Calculated properties

As5GaIn5N (Cm, no. 8), at p = 4 GPa
functional: r2SCAN
longest In bond length in the first coordination shell: 2.665 Å
(V − V0)/V0: -5.348 %

GaInS3 (Cmc2_1, no. 36)
functional: r2SCAN+D3(BJ)
longest In bond length in the first coordination shell: 2.676 Å

InN8Sc6Y (C2/m, no. 12), +3% (001) biaxial strain
functional: r2SCAN
longest In bond length in the first coordination shell: 2.464 Å
ε⊥ (normal to the (001) plane): -1.554 %

Ag13In3 (Amm2, no. 38)
functional: r2SCAN
longest In bond length in the first coordination shell: 3.129 Å

AsGaInP (Pmm2, no. 25)
functional: HSE06
longest In bond length in the first coordination shell: 2.605 Å

InO6V2 (C2/m, no. 12), +1.5% (001) biaxial strain
functional: r2SCAN
longest In bond length in the first coordination shell: 2.236 Å
ε⊥ (normal to the (001) plane): -1.383 %

In4Te3 (Pnnm, no. 58)
functional: r2SCAN
longest In bond length in the first coordination shell: 3.624 Å

Pd2Pt6In (Imm2)
functional: r2SCAN
longest In bond length in the first coordination shell: 2.837 Å

AuIn2 (Pnma, no. 62), -1% (010) biaxial strain
functional: r2SCAN
longest In bond length in the first coordination shell: 3.574 Å
ε⊥ (normal to the (010) plane): 1.294 %

Al3As3In2Sb2 (Imm2, no. 44), +1% (001) biaxial strain
functional: HSE06
longest In bond length in the first coordination shell: 2.771 Å
ε⊥ (normal to the (001) plane): -1.005 %

In2Ir (Fddd, no. 70), -2.25% uniaxial deformation along [100]
functional: r2SCAN
remark: doubtful: the result may have an error that comes from the set-up or the analysis
longest In bond length in the first coordination shell: 3.160 Å

Al10As2GaInN10 (P1, no. 1), +2% uniaxial deformation along [100]
functional: r2SCAN
longest In bond length in the first coordination shell: 2.233 Å
average transverse strain: -0.533 %

InSbF6 (C2/m), -1.5% uniaxial strain along [100]
functional: HSE06
longest In bond length in the first coordination shell: 2.088 Å
average transverse strain: 0.386 %

Cu4In4SSe7 (Imm2, no. 44)
functional: r2SCAN
longest In bond length in the first coordination shell: 2.619 Å

In3B2SbAs4 (Imm2), -1.2% uniaxial strain along [100]
functional: r2SCAN
longest In bond length in the first coordination shell: 2.785 Å
average transverse strain: 0.379 %

AlGa2In3P6 (Pm, no. 6), at p = 6 GPa
functional: r2SCAN
longest In bond length in the first coordination shell: 2.513 Å
(V − V0)/V0: -6.447 %